Calculations on B$_{2}$InN$_{3}$ [Cmc2$_{1}$] (+0.75% isotropic strain within the (100) plane) with DFT-PBEsol (remark: without LO-TO splitting) yield a highest optical phonon frequency at Γ of 1019 1/cm.
Calculations on Cu$_{2}$InO$_{4}$Sc [P-3m1] (+1.5% isotropic strain within the (0001) plane) with DFT-PBEsol (remark: doubtful) yield a mean in-plane stress (negative in compression) of 2.885 GPa.
With r2SCAN+rVV10, we obtain for a 2D form of Pt$_{2}$S$_{2}$SeSnTe$_{3}$ an electron band mass of 0.98 m₀.
With DFT-r2SCAN, we obtain for Ba$_{2}$N$_{2}$Zn [I4/mmm] (-1% isotropic strain within the (100) plane) (remark: doubtful) a harmonic average of the effective mass of holes over crystal directions of 0.693 m₀.